Calculated properties

crystal & space group & case & method & remark & result \\
\hline
lithium strontium nitride (LiSrN) & P4₂/mmc, #131 & point defect Srᵢ⁰, supercell of 24 atoms & r²SCANh & doubtful & net spin moment of the cell 0.250 μB; largest spin moment on one atom 0.067 μB \\
platinum palladium silicide (PtPdSi) & C2/m, #12 & point defect In(Pd), 1 of 8 replaced & DFT (PBEsol) & - & lattice constant a 6.994 Å; lattice constant b 4.031 Å; lattice constant c 7.029 Å; mean distance from the doped site to its 10 nearest neighbours 2.745 Å; change in volume per atom 2.459 % \\
ordered Ge₁.₅Si₁.₅N₄ & P-6, #174 & point defect Geᵢ⁰, supercell of 28 atoms & DFT (PBEsol) & - & calculated widest gap near the Fermi level 2.626 eV; calculated gap between filled and empty levels 0.157 eV \\
HfCd intermetallic & P4/nmm, #129 & - & DFT (PBE) & doubtful: it includes the strain energy of another functional's geometry & formation energy -0.1 eV/atom \\
ordered Sn₀.₁Ge₀.₆Si₀.₃ & R3m, #160 & point defect Bi(Ge) (site 3 of 6), 1 of 18 replaced & DFT (PBE) & doubtful: it relaxed to a cell whose proportions differ from the given one's by over 8% & density of states within about 0.4 eV of the Fermi level 0.164 states/eV per atom \\
In2SbBi & P4mm & - & PBE+D3(BJ) & - & lattice constant a 4.855 Å; lattice constant c 4.814 Å; density 8.202 g/cm³; mean distance to the nearest neighbour 3.056 Å; mean distance from In to its 12 nearest neighbours 3.437 Å \\
ordered Hf₀.₂₅Ti₀.₇₅Si & Pm, #6 & point defect Al(Si) (site 1 of 4), doped with 25% aluminum & DFT (r2SCAN) & - & density of states within about 0.4 eV of the Fermi level 0.472 states/eV per atom \\
L10 CuNi (101) & P4/mmm, #123 & 10.0-Å-thick slab & MEAM (force field) & - & surface energy 1.3 J/m2 \\
defect chalcopyrite In₂CdTe₄ & - & point defect Liᵢ⁰, 35-atom cell, chemical potentials of the pure elements & rSCAN & doubtful: it includes the strain energy of another functional's geometry & formation energy -0.6 eV \\
CoCu2 & I4/mmm & (100) surface, 6.1 Å film & DFT (PBE) & - & magnetic moment 0.6 μB/atom \\
niobium zirconium nitride (NbZrN₂) & P-6m2, #187 & - & PET-MAD-S 1.6 (machine-learned potential) & - & formation energy -1.7 eV/atom \\
TaWMoP3 & P3m1 & neutral W-on-Ta antisite, 24-atom cell & WC & - & density of states within about 0.4 eV of the Fermi level 0.415 states/eV per atom \\